{"compound": "orthorhombic NiGe", "space_group": "Pnma", "system": "under 6 GPa", "method": "LDA (VWN)", "computed energy gap [eV]": 0.00}
{"compound": "WZrTe8", "space_group": "P422", "method": "rVV10", "computed energy gap [eV]": 0.00}
{"compound": "TaSiC2", "space_group": "P63mc", "system": "keeping the TiSiC2 lattice", "method": "LAK", "computed energy gap [eV]": 0.00}
{"compound": "ordered W0.5Mo0.5O3", "space_group": "P4mm", "system": "+2% biaxial strain parallel to (001), zero out-of-plane strain", "method": "HSE06@PBE", "computed energy gap [eV]": 1.77}
{"compound": "Sn2CdMgO6", "space_group": "R3", "system": "uniaxial strain ε = +1.5% along [0001]", "method": "HSE06@PBE", "computed energy gap [eV]": 3.37}
{"compound": "ordered Hf0.5Zr0.5N", "space_group": "R-3m", "system": "under biaxial strain of -0.75% in the (0001) plane", "method": "PW91", "computed energy gap [eV]": 0.00}
{"compound": "Zn5MgS6", "space_group": "P3m1", "method": "PBE0@PBE", "computed energy gap [eV]": 4.23}
{"compound": "Ni2In-type Mg2Ge", "method": "GGA-PBEsol", "computed energy gap [eV]": 0.00, "measured": "Mg2Ge (Fm-3m): band gap = 0.57 eV (0 K, indirect)"}